First-principles data

hexagonal MoSSe (space group P-6m2), As(Se) defect, 1 out of 8 by PET-OMat-S+D3(BJ) (machine-learned potential) -> energy of substitution 1.14 eV
zinc-blende SnC (space group F-43m), Ga substituting for Sn, 1 in 16 by MACE-MPA-0+D3(BJ) (machine-learned potential) -> energy of substitution -0.14 eV
byströmite (magnesium antimonate), Cl(O) defect (site 1 of 2), 1 out of 24 by PBEsol -> energy of substitution 3.73 eV
rhombohedral Zn2CdS3 (space group R3), P(S) defect (site 4 of 4), 1 out of 12 by PET-OMat-S (machine-learned potential) -> energy of substitution 1.99 eV
orthorhombic iron diarsenide (FeAs2) (space group Pnnm), Mn(Fe) defect, 1 out of 8 by MACE-MPA-0 (machine-learned potential) -> energy of substitution 0.13 eV
monoclinic TaTiGe2Si2 (space group C2), Hf(Ta) defect, 1 out of 6 by PBE (remark: doubtful: it includes the strain energy of another functional's geometry) -> energy of substitution -0.42 eV
rhombohedral ordered AlP0.75As0.25 (space group R3m), Se(As) defect, 1 out of 4 by WC (remark: doubtful: it includes the strain energy of another functional's geometry) -> energy of substitution 0.12 eV
beta-MoSi2 (space group P6222), In substituting for Si, 1 in 18 by PET-MAD-S 1.6 (machine-learned potential) -> energy of substitution 1.85 eV